Simulation summary

Ta2AlC MAX phase
functional: WC
average DOS within approximately ±0.4 eV of the Fermi level: 0.324 states/eV per atom

Sr2Pt3PdAl4 (P-4m2), neutral missing platinum atom (v_{Pt}) (4-fold site), 30-atom host supercell
functional: HSEsol
average DOS within approximately ±0.4 eV of the Fermi level: 0.389 states/eV per atom

Sb3AsTe3 (C2/m), neutral Te vacancy (site 1 of 3), 42-atom cell
functional: DFT-LDA
average DOS within approximately ±0.4 eV of the Fermi level: 0.238 states/eV per atom

CrFe4Rh (F-43m), gold-on-rhodium substitution (Au_{Rh}), 1 of 4 replaced
functional: GGA-PBEsol
remark: doubtful
average DOS within approximately ±0.4 eV of the Fermi level: 0.910 states/eV per atom
spin polarization near the Fermi level: -1.70 %
total spin magnetic moment of the cell: 22.28 μ_B
max. atomic spin moment ms: 2.242 μ_B